tetragonal Pd7InGa2 in I4/mmm by r²SCAN+rVV10 -> formation energy -0.52 eV per atom
Pd3Bi2Se2 in C2/m, no spin by r²SCAN+rVV10 -> formation energy -0.38 eV per atom
rhombohedral ordered HgSe0.8S0.2 in R3m by DFT (r2SCAN) -> formation energy -0.24 eV per atom
monoclinic As2Se2S in C2/m by r²SCAN+rVV10 -> formation energy -0.12 eV per atom
orthorhombic Ba3NbAs3O in Pnma by DFT (r2SCAN) -> formation energy -1.70 eV per atom
orthorhombic ZrMoN2 in Pnma by DFT (r2SCAN) -> formation energy -1.28 eV per atom
monoclinic dialuminum trisulfide in Cc, no spin by HSEsol -> formation energy -1.19 eV per atom [experiment: Al2S3 (P61): formation enthalpy = -172.9 kcal/mol, or -1.5 eV/atom (298 K, combustion microbomb calorimetry)]
orthorhombic YInTe3 in Cmc21 by HSE06+D3 -> formation energy -0.94 eV per atom
hexagonal La2Si3O9 in P63/m by r²SCAN+rVV10 -> formation energy -3.38 eV per atom
tetragonal InAs2Te in P4/mmm by r²SCAN+rVV10 -> formation energy 0.00 eV per atom
PdAuPb4 in P4/nbm by DFT (r2SCAN) -> formation energy -0.14 eV per atom
calcite-type AlBO3 in R-3c by r²SCAN0 -> formation energy -3.03 eV per atom
rhombohedral distrontium nitride in R-3m by rev-vdW-DF2 -> formation energy -0.68 eV per atom
hexagonal Ni2Sb3 in P63/mmc by DFT (r2SCAN) -> formation energy -0.15 eV per atom
K2Ga4O7 in P-31m by PBE0 -> formation energy -1.93 eV per atom
orthorhombic MgFeAl6Si2O12(BO3)2 in Pmc21 by r²SCAN+U -> formation energy -3.11 eV per atom
tetragonal PbMg30FeO32 in P4/mmm by r²SCAN+U -> formation energy -2.88 eV per atom
orthorhombic CaFe3O5 in Cmcm by r²SCAN+U -> formation energy -2.03 eV per atom
rhombohedral Tl4Bi in R-3m by DFT (r2SCAN) -> formation energy 0.03 eV per atom
triclinic NaPdF3 in P-1 by hybrid DFT (HSE06) -> formation energy -2.02 eV per atom
monoclinic ZrMoO5 in C2/c by hybrid DFT (HSE06) -> formation energy -2.57 eV per atom
orthorhombic ScHf3N in Pmn21 by DFT (r2SCAN) -> formation energy -0.81 eV per atom
rhombohedral PbAl2O(BO3)2 in R32 by DFT (r2SCAN) -> formation energy -2.67 eV per atom
trigonal barium copper tin sulfide in P3121 by r²SCAN+rVV10 -> formation energy -0.97 eV per atom
cubic Zn3MnSe4 in P-43m by DFT (r2SCAN) -> formation energy -0.86 eV per atom
orthorhombic BaSr2Zn4 in Immm by DFT (r2SCAN) -> formation energy -0.19 eV per atom
tetragonal ordered Hf0.8Ti0.2C in I4/m by DFT (r2SCAN) -> formation energy -1.03 eV per atom
cubic Co21Ge2B6 in Fm-3m by DFT (r2SCAN) -> formation energy -0.11 eV per atom
rhombohedral Ag4Mn3O8 in R32 by DFT (r2SCAN) -> formation energy -1.29 eV per atom
rhombohedral In3Te2 in R-3m by DFT (r2SCAN) -> formation energy -0.35 eV per atom
trigonal HfZr2C3 in P-3m1 by DFT (r2SCAN) -> formation energy -1.03 eV per atom
monoclinic Ba4Au2O7 in P21/c by r²SCAN+U -> formation energy -2.07 eV per atom